First-principles data

At the r²SCAN level, a neutral Al-site vacancy (V$_\text{Al}$) in Al$_{2}$CTe (I-42d, #122) (Al-rich) shows a defect formation energy of 4.26 eV.
At the r²SCAN level, a neutral Nb-site vacancy (V$_\text{Nb}$) in NbAs (niobium arsenide) (P-6m2, #187) (Nb-rich) shows a defect formation energy of 3.85 eV.
At the r²SCAN level, a neutral Ni vacancy in Y3Ni13B2 (P6/mmm) (site 4h at 1/3 2/3 0.32, Ni-rich) shows a defect formation energy of 1.13 eV.
According to r²SCAN, a neutral Li-site vacancy (V$_\text{Li}$) in Li$_{2}$RhGa (F-43m, #216) (lattice site 4a (0 0 0), μ_Li at the Li-rich limit) has a defect formation energy of 1.06 eV.
At the r2SCAN+U level, a neutral O vacancy in Fe2BP3O12 (P63/m) (site 12i at 0.16 0.73 0.58, O-rich) shows a defect formation energy of 4.61 eV.
At the r2SCAN+rVV10 level, a neutral Te-site vacancy (V$_\text{Te}$) in chalcopyrite silver indium telluride (Te-rich) shows a defect formation energy of 2.15 eV.
At the r²SCAN level, a neutral O vacancy in Zn2SnO4 (Cmmm) (site 4j at 0 0.28 0.5, O-rich) (remark: Another defect let the crystal relax to a form that is 15 meV per atom lower, so the crystal is unstable at 0 K, and these numbers are for the undistorted form) shows a defect formation energy of 3.88 eV.
According to r²SCAN, a neutral Cr-site vacancy (V$_\text{Cr}$) in BaCrS$_{2}$ (P4/nmm, #129) (Cr-rich) has a defect formation energy of 0.30 eV.
According to r²SCAN, a neutral O-site vacancy (V$_\text{O}$) in GdCuO$_{2}$ (P6$_{3}$/mmc, #194) (O-rich) has a defect formation energy of 5.43 eV.
At the r²SCAN level, a neutral Li-site vacancy (V$_\text{Li}$) in LiErO$_{2}$ (P2$_{1}$/c, #14) (Li-rich) shows a defect formation energy of 4.33 eV.
At the r²SCAN level, a neutral O-site vacancy (V$_\text{O}$) in WO$_{3}$ (tungsten(VI) oxide) (P2$_{1}$/c, #14) (Wyckoff 4e, x = 0.25, y = 0.18, z = 0.49, oxygen-rich growth conditions) shows a defect formation energy of 3.79 eV.
According to r²SCAN, a neutral S-site vacancy (V$_\text{S}$) in lacunar spinel AlMo$_{4}$S$_{8}$ (F-43m, #216) (Wyckoff 16e, x = 0.63, y = 0.63, z = 0.63, sulfur-rich growth conditions) has a defect formation energy of 3.89 eV.
At the r2SCAN+U level, a neutral O-site vacancy (v$_\text{O}$) in SrV$_{4}$O$_{10}$ (P-1, #2) (Wyckoff 2i, x = 0.08, y = 0.96, z = 0.84, oxygen-rich growth) shows a defect formation energy of 3.03 eV.
According to r²SCAN, a neutral C vacancy in Ti6CN2 (P42/mnm) (C-rich) has a defect formation energy of 2.58 eV.
According to r²SCAN, a neutral Zn-site vacancy (V$_\text{Zn}$) in wurtzite zinc sulphide (Zn-rich) has a defect formation energy of 4.59 eV.
According to r²SCAN, a neutral Pd-site vacancy (V$_\text{Pd}$) in Tb$_{2}$Pd$_{2}$Pb (P4/mbm, #127) (Pd-rich) has a defect formation energy of 1.58 eV.
According to r2SCAN+rVV10, a neutral S-site vacancy (V$_\text{S}$) in GeSiS$_{3}$ (P2$_{1}$/c, #14) (Wyckoff 4e, x = 0.05, y = 0.66, z = 0.9, sulfur-rich growth conditions) has a defect formation energy of 2.19 eV.
According to r²SCAN, a neutral Ge vacancy in HfVGe (P4/nmm) (Ge-rich) has a defect formation energy of 4.26 eV.
According to r²SCAN, a neutral Pd-site vacancy (V$_\text{Pd}$) in ScPdGa (Pnma, #62) (Pd-rich) has a defect formation energy of 2.43 eV.
According to r²SCAN, a neutral Sn-site vacancy (V$_\text{Sn}$) in BeSnP$_{2}$ (I-42d, #122) (Sn-rich) (remark: ends as P on Sn's site beside a vacancy of P) has a defect formation energy of 2.27 eV.
At the r²SCAN level, a neutral Pd-site vacancy (V$_\text{Pd}$) in Heusler Pd$_{2}$MnIn (Pd-rich) shows a defect formation energy of 1.16 eV.
According to r²SCAN, a neutral Hf-site vacancy (V$_\text{Hf}$) in beta-hafnium oxide phosphate (Hf-rich) has a defect formation energy of 16.39 eV.
According to r²SCAN, a neutral Eu-site vacancy (V$_\text{Eu}$) in EuPt$_{2}$Si$_{2}$ (P4/nmm, #129) (Eu-rich) has a defect formation energy of 4.12 eV.
According to r²SCAN, a neutral O-site vacancy (V$_\text{O}$) in monoclinic GaAlO$_{3}$ (Wyckoff 4i, x = 0.5, y = 0, z = 0.24, oxygen-rich growth) has a defect formation energy of 4.43 eV.